compound, case, functional, heat of solution of Ru [eV], heat of solution of Ru at saturation [eV], change of volume by one atom of Ru [Å³]
β-WB, dilute solid solution of ruthenium, r2SCAN, 0.20, 0.54, -0.9